aqueous-phase oxidation of SiH3-SnH3 (a model cluster for SiGeSn) with H2O2 at the Si-Sn bond, stepwise oxidative pathway, 1 M etchant, 3 added explicit waters by PBE0-D3(BJ)/SMD//B3LYP-D4 (remark: this method missed its lab check) → ΔG‡(25 °C, largest rise from reactants or any earlier minimum) 109.0 kJ/mol, decadic logarithm of the Eyring–Polanyi rate per bond in s⁻¹ at 25 °C with etchant at 1 mol dm⁻³ -6.3
the aqueous oxidation of the Si-Si bond of SiH2(OH)-Si(GeH3)3 (a cluster model of SiGe) by HO2⁻, 3 further explicit waters, etchant at 1 mol/L, multistep oxidation by ωB97M-V/SMD//B3LYP-D4 (remark: this method missed its lab check) → ΔG‡(25 °C, largest rise from reactants or any earlier minimum) 28.4 kJ/mol, decadic logarithm of the Eyring–Polanyi rate per bond in s⁻¹ at 25 °C with etchant at 1 mol dm⁻³ 7.8, log k_2 (Eyring, per bond, k_2 in M⁻¹ s⁻¹, 25 °C, infinite dilution) 9.6
aqueous cleavage of the Si-O bond of Si(C3H7)(OH)2-OSiH3 (a cluster model of a low-k film or a silane's monolayer) by water (helped by H3PO4), with 3 extra explicit water molecules and 1 M etchant, via a direct route with no adduct, other than the lowest route identified by ωB97M-V/C-PCM//B3LYP-D4 (remark: this method missed its lab check) → ΔG‡(25 °C, largest rise from reactants or any earlier minimum) 107.8 kJ/mol
aqueous cleavage of the Si-Si bond of Si(OSiH3)(SiH3)(OH)-SiH3 (a cluster model of silicon with oxygen) by HF, explicit solvation by 3 further H2O, 1 mol dm⁻³ etchant, associative mechanism as an alternative to the lowest route found by LC-ωPBE-D3(BJ)/SMD//B3LYP-D4 (remark: this method missed its lab check) → ΔG‡(25 °C, largest rise from reactants or any earlier minimum) 90.9 kJ/mol